Computed values

We ran DFT (PBEsol) on KLaHf2O6 [Amm2] and found that its mean atomic volume is 13.8 Å^3/atom.
When cubic titanium(IV) carbide (+1% uniaxial strain along [001]) is calculated with MEAM (force field) (remark: without LO-TO splitting), the highest optical phonon frequency at Γ is 704 cm⁻¹.
When B2 C6 Co6 Nb7 [P6/m] is calculated with DFT (PBE), the mean atomic volume is 11.4 Å^3/atom.
When Mn2 Pt1 [Immm] is calculated with DFT (PBE) (remark: not the ground state), the mean Fermi velocity ⟨vF⟩ is 3.072 10⁵ m/s and the highest spin magnetic moment among all atomic sites is 3.612 μ_B.
We ran HSE06@PBE on O6 Pb1 Sr2 Zr1 [C2/m] and found that its computed E_gap is 3.55 eV.
When Bi1 In1 Pt6 [P4/mmm] (-0.75% uniaxial strain along [001]) is calculated with DFT (PBE), the ⟨ε⊥⟩ is 0.315 %.
We ran rev-vdW-DF2 on ordered HfSi1.5Ge2.5 [I-4m2] and found that its formation enthalpy is 0.33 eV/atom.
When Al2 Ga1 In1 N6 Sc2 [C2] is calculated with DFT (PBEsol), the unit-cell edge length a is 10.17 angstrom, the b is 9.221 angstrom, the unit-cell parameter c is 5.327 angstrom, the density is 5.564 g/cm^3, the mean nearest-neighbour (NN) spacing is 2.085 angstrom and the β (conventional cell) is 99.69 °.